Simulation summary

* orthorhombic Cu<sub>5</sub>Ir (Cmmm, no. 65): r²SCAN (remark: doubtful: it includes the strain energy of another functional's geometry) ΔE<sub>f</sub> 0.08 eV/atom
* chalcopyrite CuAlSe2 (I-42d), +0.5% uniaxial strain along [001]: r²SCAN harmonic average of the effective mass of holes over crystal directions 0.491 m_e, strain-induced change in total energy 0.083 meV per atom, uniaxial stress (tension positive) 0.277 GPa
* hexagonal AuRhSe<sub>2</sub> (P6<sub>3</sub>/mmc, no. 194): HSE calculated band gap 0.89 eV
* Pt5InGe (P4/mmm), +1.5% biaxial strain in the (001) plane: HSE average volume per atom 16.5 Å³/atom
* InGaMgSe4 (R3m): PBEsol+D3 elastic constant C<sub>33</sub> 74.60 GPa, elastic constant C<sub>44</sub> 5.28 GPa, ν<sub>H</sub> 0.402, polycrystalline longitudinal sound velocity 3.613 km s⁻¹, polycrystalline transverse sound velocity 1.466 km s⁻¹, θ<sub>D</sub> from the mean sound velocity 168.6 K
* tetragonal Cd<sub>2</sub>GeSe<sub>4</sub> (I-42m, no. 121): MS1 (remark: doubtful: it includes the strain energy of another functional's geometry) energy difference ΔE with respect to the Aem2 phase -74.47 meV per atom
* orthorhombic ClH<sub>3</sub>K<sub>2</sub>Pd (Amm2, no. 38): PET-MAD-S 1.6 (machine-learned potential) ΔE<sub>f</sub> -0.70 eV/atom
* tetragonal N<sub>3</sub>Ti<sub>2</sub>Y (I4/mmm, no. 139), -1% biaxial strain parallel to (001): TM (remark: doubtful: the average over energy may be far from the value at the Fermi level itself, and can even change the other way) DOS within ~0.2 eV of E<sub>F</sub> 0.395 states/eV per atom
* monoclinic N<sub>6</sub>Zn (C2, no. 5), under 6 GPa pressure: r²SCAN lowest photon energy hν with α ≥ 10 μm⁻¹ 3.751 eV, reflectivity at 589 nm 14.86 %, n(589 nm) 2.255, extinction coefficient k at 589 nm 0.000, n(193 nm) 1.675, extinction coefficient k at 193 nm 2.515
* WP2 (Cmc21), +2.25% shear strain between [001] and [100]: OFR2 DOS within ~0.2 eV of E<sub>F</sub> 0.176 states/eV per atom, strain-induced change in total energy 3.697 meV per atom, shear stress σ<sub>s</sub> 3.561 GPa
* tetragonal F<sub>6</sub>LaNaRb<sub>2</sub> (I4/m, no. 87): GGA-PBEsol a 6.336 angstrom, unit-cell edge length c 9.227 angstrom, mass per unit volume 4.006 g/cm3, average nearest-neighbor distance ⟨d<sub>NN</sub>⟩ 2.414 angstrom
* Nb15V (Cmmm), +6.75% shear strain between [001] and [100]: GGA-PBEsol DOS within ~0.4 eV of E<sub>F</sub> 1.348 states/eV per atom, shear stress σ<sub>s</sub> 1.443 GPa
* orthorhombic Br<sub>2</sub>F<sub>2</sub>Ru (Cmmm, no. 65): MS-PBEl (remark: not the ground state) net magnetization 0.40 μB/atom
* tetragonal CaGePdSi<sub>2</sub> (I4mm, no. 107): HSE DOS within ~0.2 eV of E<sub>F</sub> 0.257 states/eV per atom
* rhombohedral Ni<sub>6</sub>Se (R-3m, no. 166): PBEsol+DMFT highest long-lived on-site d-electron moment in the paramagnetic (PM) phase 0.300 Bohr magnetons, instantaneous d-shell moment (maximum over sites) 1.026 Bohr magnetons, quasiparticle mass renormalisation 2.014
* CsKPdSe2 (Imm2): r²SCAN average volume per atom 30.4 Å³/atom